Calculated properties

compound	symmetry	case	method	remark	result
Cu6Zn5Al	C2/m, monoclinic	-	BEEF-vdW	-	DOS within ~0.4 eV of EF 0.226 states/eV per atom
YZrAs(100) surface	P4/nmm, tetragonal	8.1 Å film	vdW-DF-cx	doubtful: it includes the strain energy of another functional's geometry	surface formation energy 1.69 J m⁻²